First-principles data

zeta′-SnAu$_5$, uniaxially strained by -2% along [11$\bar{2}$0] by GGA-PBE -> density of states N(E) averaged over approximately E$_F$ ± 0.2 eV 0.281 states/eV per atom, strain energy per atom 1.290 meV/atom, σ (uniaxial, tension positive) -1.098 GPa
MoVNbSc [Pm] by GGA-PBE -> density of states N(E) averaged over approximately E$_F$ ± 0.2 eV 1.284 states/eV per atom, average v$_F$ 2.773 10⁵ m/s
CaCuO2 [P4/mmm] by r²SCAN -> density of states N(E) averaged over approximately E$_F$ ± 0.2 eV 0.166 states/eV per atom, average v$_F$ 6.947 10⁵ m/s
calcium iridate (CaIrO$_3$) [Cmcm], biaxially strained by -0.5% in the (001) plane by GGA-PBE (remark: doubtful) -> density of states N(E) averaged over approximately E$_F$ ± 0.2 eV 0.490 states/eV per atom